Calculated properties

compound & symmetry & theory & result \\
\hline
Li3InP2 & Cmce, no. 64 & HSE06 & formation energy -0.67 eV per atom \\
Hf3TaPbBi3 & R3, no. 146 & r²SCAN & net magnetic moment 0.00 μB per atom \\
Ag2ZnGeTe4 & P3m1, no. 156 & HSE06+D3 & volume 25.9 Å³ per atom \\
TiTaWSb & Pmmm, no. 47 & r²SCAN & shear modulus 96 GPa; Young's modulus 248 GPa \\